Relaxed structures from a DFT study of Te on Si's site at the 90° Shockley partial in Si (Fd-3m)

They can include metastable forms and reference structures, such as a clean host or a free molecule. Learned potentials proposed many of the starting structures, and made any amorphous part.

The defect in the dipole's cell (Si575Te, charge +2), relaxed in r2SCAN:
576
Lattice="18.8433 -18.9121 -0.0004 21.0148 18.9121 -0.0003 0 0 15.3992" pbc="T T T"
Si 23.082 -12.992 0.046
Si 18.673 -12.201 0.042
Si 25.255 -12.16 0.037
Si 11.931 -9.84 0.034
Si 18.637 -9.841 -0.001
Si 14.17 -9.044 0.001
Si 9.705 -5.782 0.049
Si 30.725 5.811 0.044
Si 26.254 9.073 0.001
Si 21.784 9.855 -0.002
Si 28.494 9.868 0.033
Si 15.176 12.162 0.032
Si 21.755 12.215 0.041
Si 17.347 12.999 0.043
Si 21.007 -16.151 0.105
Si 16.561 -15.345 0.095
Si 16.458 -12.986 0.05
Si 7.475 -6.647 0.054
Si 9.694 -3.367 0.07
Si 31.819 -2.929 0.109
Si 5.067 -2.745 0.112
Si 35.365 2.761 0.106
Si 8.646 2.898 0.13
Si 30.744 3.395 0.061
Si 4.34 3.568 0.104
Si 32.956 6.674 0.051
Si 23.969 13.003 0.051
Si 17.25 15.351 0.097
Si 23.871 15.362 0.096
Si 19.424 16.162 0.104
Si 37.949 -0.393 0.196
Si 2.481 0.405 0.197
Si 4.738 -0.39 0.265
Si 35.691 0.405 0.255
Si 31.459 -0.635 0.453
Si 9.088 0.62 0.535
Si 29.186 -0.79 1.133
Si 11.357 0.629 1.425
Si 15.736 -0.395 1.689
Si 24.632 0.427 1.66
Si 26.369 -5.933 1.842
Si 26.423 -3.589 1.789
Si 13.145 -3.47 1.824
Si 19.886 -3.546 1.824
Si 28.661 -2.97 1.783
Si 15.445 -2.74 1.818
Si 22.122 -2.742 1.81
Si 22.375 -0.39 1.751
Si 17.997 0.397 1.751
Si 18.279 2.745 1.814
Si 24.961 2.769 1.831
Si 11.774 2.911 1.784
Si 27.258 3.527 1.796
Si 13.988 3.596 1.801
Si 20.513 3.556 1.825
Si 14.052 5.933 1.841
Si 15.294 -9.835 1.931
Si 21.945 -9.846 1.918
Si 28.52 -9.8 1.864
Si 17.526 -9.055 1.918
Si 24.143 -9.042 1.907
Si 30.744 -6.794 1.857
Si 17.553 -6.692 1.875
Si 24.159 -6.698 1.863
Si 19.786 -5.905 1.865
Si 13.085 -5.85 1.88
Si 20.626 5.914 1.867
Si 27.337 5.906 1.876
Si 16.257 6.702 1.864
Si 22.857 6.709 1.876
Si 9.685 6.796 1.86
Si 16.283 9.045 1.905
Si 22.896 9.071 1.919
Si 11.904 9.802 1.863
Si 18.477 9.854 1.917
Si 25.127 9.856 1.931
Si 17.697 -16.14 2.028
Si 19.894 -15.347 2.022
Si 13.096 -13.008 1.982
Si 19.786 -12.992 1.973
Si 15.324 -12.205 1.97
Si 21.985 -12.199 1.965
Si 10.818 -9.015 1.96
Si 10.827 -6.612 1.962
Si 32.925 -5.998 1.966
Si 6.318 -5.881 1.985
Si 32.878 -3.668 2.04
Si 6.244 -3.509 2.024
Si 35 -2.764 2.036
Si 8.465 -2.645 2.032
Si 31.971 2.67 2.015
Si 5.437 2.769 2.04
Si 34.195 3.532 2.02
Si 7.566 3.66 2.042
Si 7.506 5.991 1.969
Si 29.603 6.648 1.955
Si 29.612 9.051 1.96
Si 18.445 12.207 1.962
Si 25.106 12.226 1.97
Si 20.641 13.004 1.972
Si 20.538 15.36 2.021
Si 22.733 16.155 2.028
Si 1.412 -0.398 2.116
Si 39.019 0.413 2.113
Si 34.628 -0.418 2.206
Si 5.804 0.423 2.213
Si 8.084 -0.309 2.395
Si 32.342 0.33 2.367
Si 12.37 -0.302 3.419
Te 27.991 0.332 3.373
Si 25.441 -0.486 3.63
Si 14.663 0.407 3.59
Si 29.676 -3.76 3.747
Si 23.152 -3.565 3.745
Si 16.545 -3.538 3.75
Si 18.806 -2.751 3.747
Si 25.386 -2.825 3.727
Si 12.023 -2.644 3.741
Si 19.065 -0.4 3.684
Si 21.317 0.416 3.687
Si 14.994 2.749 3.718
Si 21.594 2.765 3.749
Si 17.215 3.54 3.743
Si 10.772 3.758 3.735
Si 18.633 -9.846 3.849
Si 25.224 -9.826 3.837
Si 20.848 -9.059 3.838
Si 27.422 -9.053 3.791
Si 14.196 -6.662 3.81
Si 20.867 -6.704 3.797
Si 27.425 -6.731 3.772
Si 29.648 -6.067 3.772
Si 16.451 -5.9 3.796
Si 23.082 -5.916 3.786
Si 28.429 2.927 3.769
Si 23.851 3.566 3.754
Si 17.322 5.896 3.785
Si 23.964 5.927 3.798
Si 10.778 6.062 3.773
Si 12.998 6.737 3.771
Si 19.535 6.702 3.796
Si 26.217 6.694 3.812
Si 13.003 9.056 3.79
Si 19.571 9.06 3.837
Si 15.201 9.828 3.836
Si 21.784 9.855 3.849
Si 16.56 -15.346 3.945
Si 16.456 -12.988 3.901
Si 23.082 -12.992 3.896
Si 18.671 -12.204 3.892
Si 25.255 -12.16 3.887
Si 11.933 -9.833 3.885
Si 14.173 -9.041 3.852
Si 7.475 -6.647 3.905
Si 9.706 -5.782 3.9
Si 9.694 -3.366 3.92
Si 30.796 3.423 3.928
Si 30.727 5.841 3.899
Si 32.966 6.682 3.904
Si 26.253 9.073 3.853
Si 28.494 9.867 3.885
Si 15.177 12.16 3.887
Si 21.755 12.215 3.892
Si 17.347 12.999 3.894
Si 23.969 13.003 3.901
Si 23.872 15.362 3.946
Si 21.007 -16.151 3.955
Si 31.799 -2.897 3.977
Si 5.067 -2.745 3.962
Si 37.948 -0.393 4.042
Si 2.481 0.405 4.047
Si 35.364 2.76 3.959
Si 8.646 2.898 3.979
Si 4.34 3.568 3.954
Si 17.251 15.351 3.952
Si 19.425 16.162 3.954
Si 4.738 -0.39 4.114
Si 35.69 0.405 4.106
Si 31.376 -0.615 4.369
Si 9.088 0.62 4.385
Si 11.357 0.629 5.274
Si 29.169 -0.661 5.425
Si 15.735 -0.395 5.54
Si 28.638 -2.937 5.639
Si 22.361 -0.394 5.616
Si 17.996 0.397 5.604
Si 24.61 0.432 5.614
Si 11.774 2.911 5.634
Si 28.52 -9.8 5.714
Si 30.744 -6.795 5.709
Si 17.553 -6.692 5.727
Si 24.158 -6.701 5.719
Si 19.786 -5.906 5.719
Si 26.367 -5.939 5.696
Si 13.084 -5.85 5.731
Si 26.417 -3.6 5.675
Si 13.145 -3.47 5.675
Si 19.884 -3.547 5.678
Si 15.445 -2.74 5.669
Si 22.12 -2.745 5.674
Si 18.279 2.745 5.665
Si 24.952 2.775 5.672
Si 27.248 3.53 5.732
Si 13.988 3.596 5.651
Si 20.513 3.556 5.679
Si 14.052 5.933 5.691
Si 20.626 5.914 5.717
Si 27.336 5.91 5.741
Si 16.258 6.701 5.715
Si 22.857 6.709 5.729
Si 9.685 6.796 5.709
Si 11.905 9.801 5.713
Si 13.096 -13.007 5.837
Si 19.786 -12.993 5.824
Si 15.324 -12.204 5.821
Si 21.984 -12.2 5.815
Si 15.294 -9.834 5.782
Si 21.944 -9.847 5.769
Si 17.526 -9.055 5.769
Si 10.817 -9.015 5.813
Si 24.141 -9.044 5.758
Si 10.826 -6.612 5.813
Si 32.922 -5.99 5.815
Si 6.318 -5.881 5.835
Si 7.506 5.991 5.819
Si 29.601 6.649 5.82
Si 16.283 9.044 5.756
Si 22.897 9.071 5.769
Si 29.611 9.052 5.813
Si 18.478 9.853 5.767
Si 25.127 9.856 5.783
Si 18.445 12.207 5.813
Si 25.107 12.226 5.82
Si 20.641 13.005 5.822
Si 17.697 -16.141 5.878
Si 19.894 -15.348 5.872
Si 32.871 -3.659 5.893
Si 6.245 -3.509 5.873
Si 34.997 -2.762 5.886
Si 8.465 -2.645 5.881
Si 31.977 2.669 5.899
Si 5.437 2.769 5.889
Si 34.197 3.534 5.874
Si 7.566 3.66 5.892
Si 20.538 15.36 5.871
Si 22.734 16.154 5.878
Si 1.41 -0.398 5.965
Si 39.016 0.412 5.962
Si 34.634 -0.416 6.057
Si 5.805 0.423 6.063
Si 8.085 -0.309 6.244
Si 32.356 0.328 6.238
Si 12.369 -0.303 7.269
Si 28.017 0.341 7.31
Si 14.662 0.407 7.441
Si 19.062 -0.401 7.538
Si 25.735 -0.406 7.466
Si 27.421 -9.056 7.642
Si 20.878 -6.694 7.648
Si 27.424 -6.737 7.626
Si 29.645 -6.066 7.62
Si 16.449 -5.901 7.647
Si 23.093 -5.894 7.638
Si 29.659 -3.761 7.594
Si 16.543 -3.539 7.601
Si 23.188 -3.538 7.6
Si 18.804 -2.752 7.601
Si 25.408 -2.746 7.584
Si 12.022 -2.644 7.592
Si 21.311 0.414 7.552
Si 14.994 2.749 7.568
Si 28.407 2.677 7.612
Si 21.599 2.764 7.6
Si 17.215 3.539 7.594
Si 23.859 3.561 7.614
Si 10.771 3.758 7.585
Si 17.323 5.895 7.634
Si 23.965 5.923 7.65
Si 10.778 6.062 7.623
Si 12.997 6.737 7.621
Si 19.535 6.701 7.647
Si 13.003 9.057 7.64
Si 23.082 -12.993 7.746
Si 18.673 -12.201 7.742
Si 25.255 -12.161 7.737
Si 11.931 -9.84 7.736
Si 18.636 -9.842 7.699
Si 25.224 -9.828 7.688
Si 20.851 -9.051 7.689
Si 14.17 -9.044 7.703
Si 14.195 -6.664 7.66
Si 26.216 6.697 7.675
Si 19.572 9.059 7.687
Si 26.253 9.075 7.706
Si 15.2 9.83 7.685
Si 21.785 9.855 7.7
Si 28.494 9.868 7.738
Si 15.174 12.164 7.735
Si 21.756 12.214 7.741
Si 17.346 12.999 7.743
Si 21.007 -16.151 7.805
Si 16.562 -15.344 7.795
Si 16.458 -12.986 7.751
Si 7.475 -6.646 7.755
Si 9.705 -5.781 7.75
Si 9.694 -3.366 7.77
Si 31.783 -2.892 7.824
Si 5.068 -2.745 7.811
Si 35.366 2.761 7.813
Si 8.645 2.898 7.829
Si 30.737 3.397 7.777
Si 4.34 3.568 7.804
Si 30.723 5.812 7.753
Si 32.955 6.674 7.755
Si 23.97 13.002 7.751
Si 17.25 15.351 7.802
Si 23.873 15.362 7.795
Si 19.424 16.162 7.804
Si 37.95 -0.393 7.894
Si 2.482 0.405 7.895
Si 4.739 -0.39 7.963
Si 35.693 0.405 7.958
Si 31.336 -0.613 8.218
Si 9.087 0.62 8.235
Si 29.068 -0.624 9.128
Si 11.356 0.629 9.124
Si 15.735 -0.395 9.391
Si 24.662 0.414 9.409
Si 26.366 -5.931 9.543
Si 26.429 -3.593 9.509
Si 13.144 -3.471 9.525
Si 19.892 -3.543 9.528
Si 28.642 -2.904 9.481
Si 15.444 -2.74 9.52
Si 22.127 -2.736 9.52
Si 22.403 -0.388 9.458
Si 17.995 0.397 9.457
Si 18.28 2.745 9.515
Si 24.969 2.757 9.525
Si 11.773 2.91 9.484
Si 27.266 3.496 9.539
Si 13.988 3.595 9.501
Si 20.515 3.555 9.53
Si 14.052 5.933 9.541
Si 15.294 -9.834 9.631
Si 21.945 -9.845 9.619
Si 28.52 -9.801 9.564
Si 17.526 -9.053 9.619
Si 24.141 -9.041 9.607
Si 30.742 -6.794 9.558
Si 17.555 -6.691 9.576
Si 24.16 -6.698 9.567
Si 13.083 -5.851 9.581
Si 19.788 -5.902 9.568
Si 20.627 5.913 9.568
Si 27.34 5.876 9.585
Si 16.258 6.7 9.563
Si 22.858 6.707 9.581
Si 9.684 6.795 9.559
Si 16.284 9.043 9.603
Si 22.897 9.07 9.62
Si 11.903 9.803 9.562
Si 18.478 9.853 9.616
Si 25.127 9.856 9.636
Si 17.699 -16.14 9.727
Si 19.895 -15.347 9.722
Si 13.095 -13.009 9.685
Si 19.787 -12.992 9.673
Si 15.322 -12.204 9.67
Si 21.984 -12.199 9.665
Si 10.815 -9.018 9.662
Si 10.826 -6.614 9.663
Si 32.92 -5.988 9.663
Si 6.318 -5.88 9.686
Si 32.866 -3.656 9.735
Si 6.244 -3.509 9.724
Si 34.993 -2.76 9.733
Si 8.465 -2.645 9.732
Si 31.966 2.665 9.732
Si 5.437 2.769 9.739
Si 34.187 3.531 9.721
Si 7.565 3.66 9.742
Si 7.506 5.991 9.669
Si 29.597 6.641 9.665
Si 29.611 9.045 9.662
Si 18.446 12.206 9.661
Si 25.106 12.226 9.672
Si 20.642 13.004 9.671
Si 20.54 15.359 9.719
Si 22.735 16.155 9.727
Si 1.415 -0.398 9.813
Si 39.024 0.414 9.808
Si 34.626 -0.414 9.903
Si 5.803 0.423 9.913
Si 8.083 -0.309 10.094
Si 32.346 0.326 10.074
Si 12.368 -0.303 11.119
Si 28.039 0.324 11.11
Si 25.75 -0.399 11.297
Si 14.661 0.407 11.291
Si 29.656 -3.753 11.427
Si 16.546 -3.539 11.45
Si 23.197 -3.534 11.445
Si 18.807 -2.751 11.448
Si 25.418 -2.741 11.421
Si 12.021 -2.644 11.441
Si 19.075 -0.4 11.385
Si 21.329 0.412 11.387
Si 14.994 2.749 11.418
Si 28.405 2.662 11.445
Si 21.604 2.762 11.449
Si 17.216 3.54 11.443
Si 10.771 3.757 11.435
Si 18.638 -9.84 11.549
Si 25.224 -9.827 11.537
Si 27.421 -9.054 11.491
Si 20.852 -9.049 11.538
Si 14.196 -6.664 11.51
Si 20.88 -6.692 11.496
Si 27.425 -6.734 11.471
Si 29.643 -6.058 11.468
Si 16.45 -5.901 11.496
Si 23.095 -5.889 11.485
Si 23.864 3.555 11.454
Si 17.322 5.896 11.484
Si 23.969 5.917 11.499
Si 10.778 6.062 11.473
Si 12.997 6.736 11.47
Si 19.535 6.702 11.496
Si 26.222 6.683 11.513
Si 13.003 9.056 11.488
Si 19.571 9.059 11.537
Si 15.201 9.827 11.532
Si 21.784 9.854 11.549
Si 16.562 -15.343 11.644
Si 16.459 -12.985 11.6
Si 23.082 -12.992 11.596
Si 18.674 -12.2 11.592
Si 25.254 -12.16 11.587
Si 11.931 -9.842 11.585
Si 14.17 -9.044 11.552
Si 7.474 -6.648 11.605
Si 9.705 -5.782 11.599
Si 9.693 -3.367 11.62
Si 30.733 3.391 11.616
Si 30.722 5.807 11.598
Si 32.953 6.672 11.603
Si 26.256 9.065 11.554
Si 28.494 9.865 11.586
Si 15.178 12.158 11.577
Si 21.755 12.214 11.591
Si 17.347 12.998 11.591
Si 23.968 13.004 11.601
Si 17.254 15.35 11.644
Si 23.871 15.363 11.646
Si 21.007 -16.151 11.655
Si 31.782 -2.894 11.669
Si 5.067 -2.745 11.662
Si 37.958 -0.392 11.737
Si 2.48 0.405 11.747
Si 35.366 2.763 11.656
Si 8.645 2.897 11.679
Si 4.34 3.568 11.654
Si 19.427 16.162 11.65
Si 4.737 -0.39 11.815
Si 35.707 0.409 11.792
Si 31.344 -0.614 12.059
Si 9.087 0.62 12.085
Si 29.073 -0.624 12.944
Si 11.356 0.629 12.974
Si 15.736 -0.395 13.239
Si 24.667 0.411 13.242
Si 26.433 -3.592 13.348
Si 28.646 -2.902 13.322
Si 22.406 -0.388 13.303
Si 17.997 0.397 13.3
Si 11.773 2.91 13.334
Si 28.52 -9.8 13.413
Si 30.744 -6.795 13.4
Si 17.556 -6.69 13.425
Si 24.161 -6.697 13.414
Si 13.083 -5.851 13.43
Si 19.789 -5.901 13.416
Si 26.367 -5.93 13.39
Si 13.144 -3.471 13.374
Si 19.893 -3.543 13.375
Si 15.444 -2.74 13.368
Si 22.129 -2.736 13.363
Si 18.281 2.745 13.364
Si 24.971 2.754 13.371
Si 27.271 3.49 13.374
Si 13.988 3.596 13.351
Si 20.516 3.554 13.376
Si 14.052 5.934 13.391
Si 20.627 5.913 13.417
Si 27.341 5.872 13.432
Si 16.257 6.702 13.414
Si 22.859 6.705 13.426
Si 9.684 6.796 13.409
Si 11.904 9.801 13.411
Si 13.097 -13.007 13.532
Si 19.786 -12.992 13.523
Si 15.324 -12.203 13.519
Si 21.984 -12.199 13.514
Si 15.295 -9.833 13.48
Si 21.945 -9.845 13.468
Si 17.527 -9.053 13.468
Si 10.815 -9.018 13.51
Si 24.141 -9.041 13.456
Si 10.826 -6.614 13.512
Si 32.927 -5.999 13.507
Si 6.318 -5.881 13.534
Si 7.506 5.991 13.518
Si 29.598 6.639 13.509
Si 16.283 9.045 13.454
Si 29.611 9.044 13.51
Si 22.897 9.068 13.469
Si 18.477 9.853 13.466
Si 25.127 9.856 13.48
Si 18.445 12.207 13.511
Si 25.106 12.226 13.519
Si 20.64 13.005 13.521
Si 17.697 -16.14 13.576
Si 19.894 -15.347 13.572
Si 32.883 -3.671 13.564
Si 6.244 -3.509 13.573
Si 35.004 -2.763 13.577
Si 8.465 -2.645 13.581
Si 31.972 2.672 13.569
Si 5.437 2.769 13.589
Si 34.193 3.534 13.568
Si 7.566 3.66 13.592
Si 20.537 15.36 13.57
Si 22.733 16.155 13.578
Si 1.41 -0.398 13.666
Si 34.655 -0.413 13.737
Si 39.016 0.412 13.662
Si 5.804 0.423 13.763
Si 8.084 -0.309 13.944
Si 32.391 0.337 13.878
Si 28.023 0.343 14.912
Si 12.369 -0.303 14.968
Si 25.741 -0.407 15.141
Si 14.663 0.407 15.139
Si 19.067 -0.401 15.232
Si 21.319 0.414 15.225
Si 27.422 -9.054 15.341
Si 20.879 -6.693 15.345
Si 27.424 -6.733 15.318
Si 29.647 -6.072 15.315
Si 16.449 -5.901 15.345
Si 23.094 -5.892 15.333
Si 29.677 -3.764 15.256
Si 16.544 -3.539 15.299
Si 23.191 -3.536 15.29
Si 18.805 -2.752 15.294
Si 25.414 -2.747 15.259
Si 12.022 -2.644 15.291
Si 14.994 2.749 15.267
Si 28.417 2.673 15.291
Si 21.602 2.763 15.299
Si 17.215 3.54 15.292
Si 23.864 3.556 15.297
Si 10.771 3.758 15.285
Si 17.322 5.896 15.334
Si 23.967 5.919 15.348
Si 10.778 6.063 15.322
Si 12.997 6.737 15.32
Si 19.535 6.702 15.345
Si 13.003 9.057 15.339
Si 25.224 -9.827 15.385
Si 20.852 -9.051 15.387
Si 14.195 -6.664 15.359
Si 26.218 6.694 15.351
Si 19.571 9.06 15.386
Si 15.2 9.829 15.384
